## phenol adsorbed on hydroxylated monoclinic ZrO2(-111), with 4.5 bridging OH per nm², coverage 0.75 per nm², reacted: split into C6H5O (on Zr) and H (on O), 1 O-H bond opened
rev-vdW-DF2//r2SCAN+rVV10 results
remark: not checked against measurements; other products may be lower
reactive adsorption energy from the gas (negative if exothermic): -1.65 eV